Computed values

1. TlAgMnSnI6 (R3): optPBE-vdW volume 38.6 A^3/atom
2. ZnAsP (P3m1, no. 156): MACE-MPA-0 (machine-learned potential) volume 18.0 A^3/atom
3. MgZnMo2N4 (P-3m1, no. 164), uniaxially strained by -1.2% along [0001]: GGA-PBEsol volume 9.7 A^3/atom
4. Ru8GaGe2 (Immm, no. 71): HSE volume 13.8 A^3/atom